LDA run on Au5Cd (space group #189) finished: cell volume per atom = 17.1 Å³/atom
PBEsol run on Cu5Ge (space group #155), +1.5% uniaxial strain along [11-20] finished: cell volume per atom = 11.9 Å³/atom